Calculated properties

Crystal & Symmetry & System & Theory & Remark & Result \\
\hline
ordered Hf0.4Zr0.4Ti0.2Se2 & Cm, No. 8 & two-dimensional structure, 2 ML & HSE06+D3 & - & avg. NN distance rNN 2.628 Å; vertical height h between the lowest and highest atoms 9.492 Å; average interlayer spacing 6.303 Å \\
NiV2O6 & C2/c & (001) surface, 10.6 Å film & HSE06 hybrid DFT & - & avg. NN distance rNN 1.690 Å; separation of the film's two opposite outermost atomic planes 10.94 Å; closest atom–atom distance 1.557 Å \\
Ni7Zn3 & C2/m, No. 12 & (010) facet, 7.2-Å-thick slab & DFT (PBEsol) & - & avg. NN distance rNN 2.416 Å; separation of the film's two opposite outermost atomic planes 5.577 Å; closest atom–atom distance 2.385 Å \\
Mn2FeCo & I-4m2 & (100) surface, 5.2 Å film & DFT (PBEsol) & doubtful & avg. NN distance rNN 2.387 Å; separation of the film's two opposite outermost atomic planes 3.770 Å; closest atom–atom distance 2.365 Å \\